Simulation summary

Within harmonic transition-state theory on r²SCAN+rVV10//rev-vdW-DF2, CH2CHCH(ad) → CH2CCH(ad) + H(ad) on Al/Rh-terminated RhAl(110) precovered with Al(CH3) at 5.9 × 10¹⁴ cm⁻² (A = 1.01 nm²) (remark: the same calculation in rev-vdW-DF2 missed its lab check on clean surfaces' barriers; an adsorbed state may be short-lived; the barrier may be far too high, as the path may not begin at the reactant's lowest pose; the layer rearranges into a higher form than its reference, and a lower one may exist; only an estimate, as no saddle converged) is found to have a log₁₀(k_−1/s⁻¹), reverse step, per site with θ = 1 for each reacting adsorbate, T = 300 °C of 4.6.